Simulation summary

Crystal; Symmetry; System; Theory; Result
tetragonal B₂AsP; P4̄m2; (4+4) SL; DD-PBE0; "onset of strong absorption (10 per μm) 3.986 eV; reflectance at 589 nm 25.95 %; refractive index at 589 nm 3.076; extinction coefficient at 589 nm 0.002; refractive index at 193 nm 5.196; extinction coefficient at 193 nm 3.303"
tetragonal Al₄RhPd; P4/mmm; (1+1) SL; WC; volume 16.9 Å³/atom